Simulation summary

Task: estimate the vdW-DF2 result for substitutional Se on the Te site in tetragonal V₂Te [P4/nmm] (1 of 8 replaced).
Answer: density of states within about 0.4 eV of the Fermi level 0.943 states/eV per atom

Task: estimate the AM05 result for tetragonal Al₃CuRu₂ [P4/mmm] (remark: doubtful: the average over energy may be far from the value at the Fermi level itself, and can even change the other way).
Answer: density of states within about 0.4 eV of the Fermi level 0.406 states/eV per atom